DFT results

Task: estimate the LDA result for monoclinic W4As4IBr3 (Pm, monoclinic) (remark: doubtful: it includes the strain energy of another functional's geometry).
Answer: energy of mixing from WAsI and WAsBr in the Pm structure 5.815 meV/atom

Task: estimate the r²SCAN result for monoclinic W2As2IBr (Pm, monoclinic) (remark: doubtful: it includes the strain energy of another functional's geometry).
Answer: energy of mixing from WAsI and WAsBr in the Pm structure 17.73 meV/atom